According to r2SCAN-L, Se substituting for Te in Pd7GaAs2Te2 (I4/mmm) (1 in 4) has a substitution energy of 0.2 eV.
According to DFT-HSE06, Re substituting for Mg in MgC2 (P42/mnm) (1 in 16) has a lattice constant a of 3.916 Å, a lattice constant c of 4.872 Å, a mean distance from the doped site to its 2 nearest neighbours of 2.087 Å and a change in volume per atom of -2.150 %.
According to DFT-HSE06, a neutral Rb-on-Cs antisite in CsRb2Ag3As2 (R-3m) (32-atom cell) has a calculated widest gap near the Fermi level of 1.897 eV and a calculated gap between filled and empty levels of 1.897 eV.
At the PBEsol+SOC level, Cu substituting for Zn in ZnMoO4 (P2/c) (1 in 4) shows a net spin moment of the cell of 0.997 μB, a largest spin moment on one atom of 0.582 μB and a largest orbital moment on one atom, in size of 0.108 μB.
At the r2SCAN+D3(BJ) level, a neutral Se vacancy (site 1 of 5) in HfTi4Se5Te5 (P3m1) (45-atom cell) shows a mean outward shift of the defect site's first shell of neighbours of 0.370 Å and a largest shift of a host atom of 0.379 Å.
At the PET-MAD-S 1.6 (machine-learned potential) level, a niobium dopant on an aluminum site (site 1 of 2) in D022 TaAl₃ (I4/mmm, No. 139) (1 out of 27) shows a substitution energy of 1.0 eV.
According to DFT-r2SCAN, P substituting for O in Sr3ScCrO6 (R-3c) (1 in 24) (remark: not the ground state) has a calculated widest gap near the Fermi level of 1.591 eV and a calculated gap between filled and empty levels of 0.375 eV.
At the DFT-HSE06 level, neutral selenium on the tellurium site (site 2 of 2) in Cd₅SeTe₄ (I4̄m2, No. 119) (supercell size: 30 atoms, reference: pure elements) (remark: doubtful: it includes the strain energy of another functional's geometry) shows a defect formation energy of -0.3 eV.
According to DFT-HSE06, the (1 0 1) facet of Ti₅Ru₄Pd (P4/mmm, No. 123) (9.0 Å thick) (remark: doubtful: it includes the strain energy of another functional's geometry) has a surface energy of 2.8 J/m².
At the DFT-r2SCAN level, BaThSb2 (R-3m) shows a mean electron mass of 0.23 electron masses.
According to DFT (LDA), the (110) surface of Mg2Cr2O7 (C2/m) (4.9 Å film) has a net moment of 0.2 μB per atom.
According to DFT-r2SCAN, In₃GeO₆ (Cmc2₁, No. 36) has a density of states within about 0.4 eV of the Fermi level of 0.107 states/eV per atom.